Formula & Functional & Remark & Result \\
\hline
one Pd atom on free-standing monolayer 1H-MoSe2 with a vacancy of one Mo and three of its Se neighbours (cut from the upper face) & rev-vdW-DF2 on r2SCAN+rVV10 geometries & not checked against measurements; leaving the opening costs more & E_a for penetration of the sheet from above, from the landing site 0.50 eV; activation energy for passing through the sheet from below, starting from the landing site 0.02 eV \\
one Rh atom on free-standing pristine monolayer 1T-PtS2 & r2SCAN+rVV10 & not checked against measurements; may not be converged; a trap on the path costs more to leave & penetration barrier through the sheet from the landing site 2.35 eV \\
single Ti atom on free-standing graphene with an O-doped divacancy (4 rim C atoms replaced by O) & HSE06+rVV10 on r2SCAN+rVV10 geometries & not checked against measurements; leaving the opening costs more & penetration barrier through the sheet from the landing site 0.32 eV \\
one Al atom on free-standing graphene with a single C vacancy, at 4% biaxial tension & RPBE on r2SCAN+rVV10 geometries & not checked against measurements; leaving the opening costs more & penetration barrier through the sheet from the landing site 0.13 eV \\
one Pd atom on free-standing monolayer 1H-WSe2 with two Se vacancies, one in each face and as close as they can be & r2SCAN+rVV10 & not checked against measurements & penetration barrier through the sheet from the landing site 2.96 eV \\
Mn/1T-HfSe2 monolayer with one upper-face Se monovacancy (one Mn atom, no substrate) & r2SCAN+rVV10 & not checked against measurements & E_a for penetration of the sheet from above, from the landing site 1.51 eV; activation energy for passing through the sheet from below, starting from the landing site 1.40 eV \\
one Ir atom on free-standing graphene with a six-atom hole (one ring) whose 6 rim atoms each carry one F & r2SCAN+rVV10 & not checked against measurements; a trap on the path costs more to leave; the highest hop lies on one face, not in the crossing & penetration barrier through the sheet from the landing site 1.58 eV \\
one Au atom on free-standing pristine monolayer 1H-MoS2, at 4% biaxial tension & r2SCAN+rVV10 & not checked against measurements & penetration barrier through the sheet from the landing site 3.00 eV \\
one Al adatom on unsupported monolayer 1H-MoS2 with both S sites of one vertical column occupied by O & rev-vdW-DF2 on r2SCAN+rVV10 geometries & not checked against measurements & penetration barrier through the sheet from the landing site 3.93 eV \\
lone Zn atom on a substrate-free pristine 1T-PtSe2 single layer & rev-vdW-DF2 on r2SCAN+rVV10 geometries & not checked against measurements; a trap on the path costs more to leave & penetration barrier through the sheet from the landing site 1.71 eV \\
one Au atom on free-standing graphene with a divacancy whose 4 rim atoms each carry one H & HSE06+rVV10 on r2SCAN+rVV10 geometries & not checked against measurements & penetration barrier through the sheet from the landing site 2.22 eV \\
lone indium adatom on suspended monolayer 1H-WSe2 with a tungsten monovacancy & RPBE on r2SCAN+rVV10 geometries & not checked against measurements; a trap on the path costs more to leave; from below, a trap on the path costs more to leave; leaving the opening costs more & E_a for penetration of the sheet from above, from the landing site 0.46 eV; activation energy for passing through the sheet from below, starting from the landing site 0.46 eV \\
one Ru atom on free-standing graphene with a divacancy whose 4 rim atoms each carry one H & r2SCAN+rVV10 & not checked against measurements; a trap on the path costs more to leave; leaving the opening costs more & penetration barrier through the sheet from the landing site 0.17 eV \\
lone K adatom on a suspended 1H-MoS2 sheet, one layer thick, with a 21.8° tilt boundary of pentagons and heptagons with Mo-Mo bonds & rev-vdW-DF2 on r2SCAN+rVV10 geometries & not checked against measurements & penetration barrier through the sheet from the landing site 7.60 eV \\
lone Rh atom on a substrate-free pristine 1T-HfS2 single layer & HSE06+rVV10 on r2SCAN+rVV10 geometries & not checked against measurements & penetration barrier through the sheet from the landing site 2.47 eV \\
one Cs atom on free-standing graphene with a single C vacancy & HSE06+rVV10 on r2SCAN+rVV10 geometries & not checked against measurements & penetration barrier through the sheet from the landing site 11.13 eV \\